* BiSb3Se2Te4 (R3m): PBE+D3(BJ) energy of formation -0.2 eV/atom
* SrAg4PSb (R3m), -2% biaxial strain in the (0001) plane: PBE density of states within about 0.2 eV of the Fermi level 0.179 states/eV per atom
* C3Si5 (Amm2): PET-MAD-S 1.6 (machine-learned potential) (remark: doubtful: it relaxed to a cell whose proportions differ from the given one's by over 8%) volume 13 Å³/atom
* SbPbO2 (P63/mmc): MACE-MPA-0 (machine-learned potential) volume 19 Å³/atom